Simulation summary

formula  space group  case  theory  remark  result  observed
Cu<sub>2</sub>GaMnSe<sub>4</sub>  Ama2  -  CHGNet 0.3.0 (machine-learned potential)  not the ground state  energy relative to the ordered I-42m structure 6.528 meV/atom  -
Ni2Au2Sn3  Amm2  -  HSE06  -  formation energy from the elements 0.03 eV atom⁻¹  -
Al<sub>2</sub>SeS  -  freestanding sheet  HSE06@PBE  -  calculated smallest valence-to-conduction band gap at the same k-point 3.464 eV  -
Pb4S3Te  C2/c  -  vdW-DF-cx  doubtful: it includes the strain energy of another functional's geometry  formation energy from the elements -0.62 eV atom⁻¹  -
HfGeN<sub>2</sub>O  Cc  ε<sub>biax</sub> = -1% in the (001) plane  HSE06  -  d<sub>max</sub> from O to its first coordination shell 1.915 Å; perpendicular strain ε<sub>⊥</sub> along the (001) normal 0.918 %  -
K<sub>2</sub>TeBr<sub>4</sub>I<sub>2</sub>  C2/m  -  r2SCAN  -  hole effective mass m<sub>h</sub>* harmonically averaged over directions 1.240 m0  -
Mn<sub>3</sub>Fe<sub>2</sub>Ni<sub>2</sub>  Imm2  -  MACE-MPA-0 (machine-learned potential)  -  G<sub>Hill</sub> 74.77 GPa; VRH-averaged elastic modulus E 182.7 GPa; ν<sub>VRH</sub> 0.222; v<sub>L</sub> (polycrystal) 5.048 km/s; S-wave velocity of the polycrystalline material 3.017 km/s; θ<sub>D</sub>^el 442.0 K  -
HfV<sub>2</sub>NiSi<sub>2</sub>  R-3m  in the unit cell of TiV<sub>2</sub>NiSi<sub>2</sub>  r2SCAN  -  average DOS within approximately ±0.2 eV of the Fermi level 0.767 states/eV per atom  -
Sr<sub>3</sub>Sb<sub>2</sub>O<sub>8</sub>  R-3m  ε<sub>biax</sub> = +2% in the (0001) plane  HSE06  -  calculated bandgap energy 4.33 eV  -
Zr<sub>5</sub>Zn<sub>2</sub>Al  I4/mmm  -  BEEF-vdW  -  average DOS within approximately ±0.2 eV of the Fermi level 0.920 states/eV per atom  -
HfS3  Cmcm  +2% biaxial strain in the (010) plane  N12-SX  -  calculated bandgap energy 1.97 eV  unstrained HfS3 (ZrSe3 type, P21/m): optical gap = 2.8 eV (optical absorption)
KAsSeTe  R3m  -  RPA@r²SCAN  -  formation energy from the elements -0.51 eV atom⁻¹  -
Hf2NbTe8W  #25  -  PET-OMat-S (machine-learned potential)  doubtful: it includes the strain energy of another functional's geometry  formation energy from the elements -0.45 eV atom⁻¹  -
AgPd<sub>7</sub>Al<sub>8</sub>  Cm  -  r2SCAN  -  formation energy from the elements -0.65 eV atom⁻¹  -
RhNiZnGa  F-43m  -  r2SCAN  -  volume per atom 12.6 Å³/atom  -
CaPO3  R-3  -  HSE06  -  threshold energy for strong absorption (10 per micrometer) 3.717 eV; power reflection coefficient at 589 nm 15.81 %; optical constant n at 589 nm 2.320; optical extinction coefficient at a wavelength of 589 nm 0.000; optical constant n at 193 nm 1.849; optical extinction coefficient at a wavelength of 193 nm 0.888  -
W<sub>2</sub>V<sub>2</sub>S<sub>5</sub>Te<sub>3</sub>  P3m1  -  HLE17  doubtful  calculated bandgap energy 0.00 eV  -
Nb<sub>4</sub>Ru<sub>5</sub>Cu  C2/m  -  r2SCAN  -  mass density 10.23 g cm⁻³; average nearest-neighbor distance 2.603 Å; unit-cell parameter a 14.44 Å; b 4.252 Å; cell length c 5.319 Å; angle between the a and c axes of the conventional cell 110.7 °  -
FrCs<sub>3</sub>H<sub>4</sub>O<sub>4</sub>  Cm  -  HSE06  -  energy per atom referenced to the P1-ordered phase with 50% unlike pairs -0.149 meV/atom  -
BiSb<sub>3</sub>SeTe<sub>5</sub>  -  freestanding sheet, in-plane uniaxial ε = +4%, ⊥ shortest lattice translation, other dimensions kept constant  r2SCAN  -  calculated smallest valence-to-conduction band gap at the same k-point 1.032 eV  -
AlSBr  R3m  -  evGW0@PBEsol  -  calculated smallest valence-to-conduction band gap at the same k-point 4.778 eV  -
Rn  Fm-3m  -  HSE06+D3  doubtful: two programs disagree under rVV10  volume per atom 77.2 Å³/atom  -
Ti<sub>2</sub>SnPtS<sub>8</sub>  P3m1  ε<sub>biax</sub> = -0.8% in the (0001) plane  GFN1-xTB (tight binding)  doubtful: it relaxed to a cell whose proportions differ from the given one's by over 8%  volume per atom 16.9 Å³/atom  -
RaPdCl6  R-3m  -  PBEsol  doubtful  average high-frequency dielectric constant 6.273; orientationally averaged refractive index in the long-wavelength limit 2.505  -
MgLa<sub>2</sub>HfO<sub>6</sub>  R3  -  SevenNet-l3i5 (machine-learned potential)  -  formation energy from the elements -3.35 eV atom⁻¹  -
Sc<sub>2</sub>Ni<sub>3</sub>MnGe<sub>4</sub>  P-4m2  in the unit cell of Y<sub>2</sub>Ni<sub>3</sub>MnGe<sub>4</sub>  PBEsol+DMFT  -  largest paramagnetic-state d-shell local moment at long times 2.540 μ_B; instantaneous d-shell moment (maximum over sites) 2.996 μ_B  -
Mn4Bi3  C2/m  -  r2SCAN  -  average DOS within approximately ±0.4 eV of the Fermi level 0.514 states/eV per atom; electron spin polarization in an energy window around E<sub>F</sub> -19.83 %; maximum local spin moment 4.298 μ_B  -
Rb2SiH5F  I4mm  -  AM05  -  stiffness matrix element C33 26.04 GPa; stiffness matrix element C44 8.71 GPa; ν<sub>VRH</sub> 0.267; v<sub>L</sub> (polycrystal) 3.314 km/s; S-wave velocity of the polycrystalline material 1.869 km/s; θ<sub>D</sub>^el 248.8 K  -
LaAl<sub>2</sub>Si<sub>2</sub>  P-3m1  -  MS2  -  volume per atom 21.5 Å³/atom  -
C<sub>28</sub>H<sub>14</sub>Cl<sub>2</sub>N<sub>4</sub>  P-1  -  PET-MAD-S 1.6+D3(BJ) (machine-learned potential)  doubtful: it relaxed to a cell whose proportions differ from the given one's by over 8%  formation energy from the elements 0.04 eV atom⁻¹  -
4H-SiC  -  -  LDA  -  G<sub>Hill</sub> 193.5 GPa; VRH-averaged elastic modulus E 451.8 GPa; stiffness matrix element C11 512.1 GPa; stiffness matrix element C12 114.6 GPa; stiffness matrix element C13 55.42 GPa  Young's modulus = 440 GPa (mixed 4H and 6H, ceramic, 1 wt% C added, 0.22 wt% O in powder, mainly 6H), C11 = 502 GPa (hexagonal (4H, 6H), single crystal, one value given for both 4H and 6H), C12 = 95 GPa (hexagonal (4H, 6H), single crystal, one value given for both 4H and 6H), C13 = 52 GPa (4H, 300 K); SiC (α, P63mc): shear modulus = 191 GPa (ceramic, extrapolated to zero porosity)
Mg<sub>4</sub>Pd<sub>3</sub>Cd  R-3m  -  rMS-RPBEl  doubtful: it includes the strain energy of another functional's geometry  formation energy from the elements -0.57 eV atom⁻¹  -